Computed values

1. gas-phase reaction Be(OEt)2 → BeH(OEt) + MeCHO: transition-state theory on CCSD(T)//PBE0-D3(BJ) (remark: not checked against measurements; the saddle lies below the separated products) common logarithm of the unimolecular rate coefficient in the high-pressure limit (s⁻¹), 200 °C -8.2, common logarithm of the unimolecular rate coefficient in the high-pressure limit (s⁻¹), 300 °C -4.4, common logarithm of the unimolecular rate coefficient in the high-pressure limit (s⁻¹), 400 °C -1.7
2. HCl on amorphous Si2N2O with 1.7 NH2/nm², 3.4 OH/nm² and 3.4 NH/nm², coverage 0.85 per nm², reacted: split into Cl (unbound) and H (on N), 1 Cl-H bond opened: rev-vdW-DF2//r2SCAN+rVV10 (remark: not checked against measurements; one small patch, and a learned potential made the glass; the surface is metastable, as it has a lower form; other products may be lower) reactive adsorption energy E_ads vs. gas-phase adsorbate (more negative = stronger binding) -0.99 eV
3. zinc blende GaSb (F-43m, #216), Si_Sb, using elemental reference phases for the atomic chemical potentials: HSE06 (remark: an unsure finite-size correction; not checked against measurements) formation energy (EF = Eg/2) 0.53 eV, favoured charge state with the Fermi energy at the middle of the band gap -1 e, formation energy in the -1 charge state with the Fermi level at the valence band maximum 0.97 eV
4. the gas-phase dissociative ionization e⁻ + PGMEA → CH3OCH2CH(CH3)OCO + CH3⁺ + 2 e⁻, parent molecule: 1-methoxy-2-propyl acetate: ωB97M-V//ωB97X-D3(BJ) Eth (thermochemical, 0 K) 13.78 eV
5. gas-phase reaction Ni(Me-amd)2 → Ni(Me-amd)(CH3) + CH3NCNCH3, Me-amd: N,N'-dimethylacetamidinate: r2SCAN-D4//PBE0-D3(BJ) (remark: not checked against measurements; a ground state's spin is unsure) ΔH_rxn at 298 K 239.8 kJ/mol
6. B at the (21-31) twin boundary in hcp Ru, one solute atom per 0.93 nm²: PBEsol (remark: only its sign in r2SCAN was checked against measurements) Rice-Wang change in cleavage work per impurity atom (negative when embrittling), impurity at its minimum-energy site on either cleaved surface 0.61 eV
7. amorphous Al2O3 (7.2 F nm⁻²), reaction Al(C2H5)* + 2 F* → Al vacancy + AlF2(C2H5)(g) at a top Al atom (originally bonded to 2 O and 2 F), 1.11 nm² supercell: ωB97M-V//r2SCAN+rVV10 (remark: not checked against measurements; one patch of a glass that a learned potential made; the surface is metastable, as it has a lower form) ΔE_des of the etch product 3.09 eV
8. zinc blende InAs (F-43m, #216), H_As, defect charge +2, off-center H resembling an interstitial next to a vacancy, scattering by free carriers excluded, 1e20 defects per cm³: HSE06 (partly with r2SCAN force constants) + T-matrix and Boltzmann transport (remark: the same calculation in r2SCAN missed its lab check on dopants that give free carriers; the defect's scattering is probably a little low) average rate of phonon scattering by defects at 0.5 THz 0.64 ns⁻¹, average rate of phonon scattering by defects at 1 THz 28 ns⁻¹, average rate of phonon scattering by defects at 1.5 THz 85 ns⁻¹, average rate of phonon scattering by defects at 2 THz 82 ns⁻¹
9. graphite(0001) surface, one impact of a neutral 48 eV Ar atom, incident along the normal, aimed at a point 0.1 Å from the highest C atom, on a line that passes 0.10 Å from C at the top and 1.36 Å from C at the top, slab at 0 K, depths below the host's highest atom, negative above it: r2SCAN molecular dynamics (remark: one trajectory, not a mean) r(projectile–nearest atom) at t = 0.9 fs 3.42 angstrom, r(projectile–nearest atom) at t = 5.1 fs 2.77 angstrom, r(projectile–nearest atom) at t = 9.4 fs 2.14 angstrom, r(projectile–nearest atom) at t = 14 fs 1.56 angstrom, r(projectile–nearest atom) at t = 18.3 fs 1.27 angstrom, r(projectile–nearest atom) at t = 20.5 fs 1.34 angstrom
10. α-cristobalite SiO2(101) with 4.9 single silanols per nm², I atom (in H2HfI2N; bonded to Hf; one of 2 alike) of the adsorbed product of the step O-HfI3* + NH3 → O-HfI2(NH2)* + HI (earlier: HfI4 binds at O-H and loses I as HI), coverage 0.61 per nm²: HSE06 ΔSCF on r2SCAN+rVV10 geometries (remark: its lab check passed, but had no case like this; the product may have lower forms) I 3d5/2 core ionization energy (relative to the vacuum level of the surface with no adsorbate, calibrated using one experimental peak) 625.33 eV
11. barium gold antimonide BaAu2Sb2 (P2_1/m, #11), r2SCAN-relaxed structure, b < a < c: r2SCAN with spin–orbit coupling (remark: without dispersion, so weakly bound layers or chains may lie too far apart) resistivity-mean free path product ρλ in the constant-λ approximation (from the orientationally averaged conductivity) 25.5 ×10⁻¹⁶ Ω m²
12. amorphous InGaZnO4 (cooled at 270 K/ps), O atom (bonded to 1 Ga and 3 Zn; 3.88 Å from the defect) at an O vacancy holding one H (charge +1; as H on metal; the missing O was bonded to 1 In, 1 Ga and 2 Zn; nearest metals Ga at 1.9 Å, Zn at 2.0 Å, In at 2.1 Å, Zn at 2.6 Å and Ga at 3.5 Å): LAK on r2SCAN geometries (remark: such values missed their lab check; a learned potential made the glass; the sign means little, as η is near 1) NQCC C_Q for ¹⁷O 2.68 MHz
13. niobium bromide NbBr4 (C2/m, #12): optB88-vdW//rev-vdW-DF2 (remark: on a k-mesh that can miss the band edges) computed band-gap energy 0.81 eV
14. ferroelectric LiTaO3, Sb_Ta: DD-RSH-CAM nearest-neighbour Sb–O distance, charge state -2 2.15 angstrom, magnitude of the Sb displacement from its lattice site for defect charge -2 0.03 angstrom
15. reaction HMe-amd* → Me-amd* + H* on Al/Ir-terminated IrAl(110), HMe-amd: N,N'-dimethylacetamidine, Me-amd: N,N'-dimethylacetamidinate: rev-vdW-DF2 (remark: not checked against measurements) ΔE of reaction with adsorbates at infinite separation -0.47 eV
16. amorphous In-Ga-Zn oxide (In:Ga:Zn = 2:1:1), Zn atom (neighbours O at 1.90, 1.95 and 2.02 Å; H at 1.68 Å; nearest metal Zn at 2.63 Å; 1.68 Å from the defect) at interstitial H (charge -1; as H on metal; nearest metals Zn at 1.7 Å, Zn at 1.7 Å, In at 2.5 Å, Ga at 3.0 Å and Zn at 3.2 Å): r2SCAN (remark: such values missed their lab check; a learned potential made the glass; usually not the lowest form at this charge) ⁶⁷Zn NMR quadrupolar coupling parameter C_Q -23.3 MHz, asymmetry parameter η of the electric field gradient tensor 0.41